{"compound": "bare anatase TiO2(101)", "system": "ordered monolayer of the carboxylic acid C12H24O3 (R-COOH → RCOO* + H*, R = 11-hydroxyundecyl, H* on a surface anion), 3.45 molecules per nm², 2 per cell", "method": "optB88-vdW on rev-vdW-DF2 geometries", "remark": "this kind of calculation missed its lab check; such changes were mostly too negative", "change in work function after coating, taken as the vacuum-level step with band bending neglected [eV]": -2.16}
{"compound": "amorphous indium gallium zinc oxide with an atomic ratio of In:Ga:Zn = 1:1:2", "system": "O atom (bonded to 2 In and 2 Zn at 1.97 to 2.16 Å), pristine, quenched model 7", "method": "r²SCAN", "remark": "such values missed their lab check; a learned potential made the glass; the sign means little, as η is near 1", "¹⁷O quadrupole coupling C_Q (eQV_zz/h) [MHz]": -3.02, "quadrupolar asymmetry parameter η_Q": 0.96}